Calculated properties

* BaMgSiS4 (P21/m), Cs substituting for Ba (Cs_Ba), 1 out of 4: r²SCAN lattice constant a 6.099 Å, lattice constant b 6.760 Å, lattice constant c 8.708 Å, mean distance from the doped site to its 13 nearest neighbours 3.665 Å, change in volume per atom 3.535 %
* SrCa2Al (P4/mmm): LDA volume 32.7 Å³ per atom
* Sn5Se6 (C2/m), In substituting for Sn (In_Sn) (site 3 of 3), 5% In-doped: LAK density of states within about 0.4 eV of the Fermi level 0.348 states/eV per atom
* LaLuCu2O5 (Cm): WC (remark: doubtful: it includes the strain energy of another functional's geometry) formation energy -2.30 eV per atom
* Ca3Mg5C16 (Fmmm): r²SCAN volume 14.5 Å³ per atom
* fluorite calcium difluoride, (311) surface plane, d_slab = 9.8 Å: HSEsol calculated band gap 7.81 eV; vs measured: bulk CaF2 (Fm-3m): band gap = 12.5 eV
* ScGaAl2O6 (P-3m1), (10-10) surface plane, d_slab = 10.9 Å: PET-MAD-S 1.6 (machine-learned potential) surface energy 1.35 J/m²
* NbRu6Al5 (C2/m): r²SCAN density of states within about 0.4 eV of the Fermi level 0.621 states/eV per atom
* Mn2FeNi2 (C2/m): MACE-MPA-0 (machine-learned potential) volume 11.2 Å³ per atom
* Cd3Hg2S4Se (I-4m2): r2SCAN+D3(BJ) hole mass (harmonic mean over directions) 0.212 m_e
* V2MoFe (Fm-3m), (110) surface plane, d_slab = 8.3 Å: HSE06 density of states within about 0.2 eV of the Fermi level 0.513 states/eV per atom
* Co4In4Sn2BiSb (Pm): PET-OMat-S (machine-learned potential) shear modulus (Hill average) 32.93 GPa, Young's modulus (Hill average) 86.94 GPa, highest zone-centre vibration of the computed cell 188.8 cm⁻¹, energy of mixing from Co2In2SnSb and Co2In2SnBi in the R3m structure 0.254 meV/atom, Poisson's ratio (Hill average) 0.320, longitudinal speed of sound in a polycrystal 3.810 km/s